{"compound": "Pd3PtSb4", "space_group": "P2/m, No. 10", "method": "DFT (r2SCAN)", "mean atomic volume [Å³ per atom]": 20.7}
{"compound": "YRh3O6", "space_group": "P212121, No. 19", "system": "(100) facet", "method": "DFT (r2SCAN)", "ionisation energy [eV]": 3.50}